First-principles data

KRa2BiO5 in Immm | DFT (r2SCAN) | hole mass (along c) 2.9 m_e | hole mass (along a) 3.1 m_e | hole mass (along b) 4.4 m_e